First-principles data

Si2=N• dangling bond near the Si₂N₂O/Si(001) interface, 3.2 Å into the amorphous Si2N2O from interface 2, total charge 0, reaction: N• + H2 → N-H + H by HISS (remark: one path at one site in one model; only one step of a longer route, starting from an intermediate; not checked against measurements) => reverse barrier 1.16 eV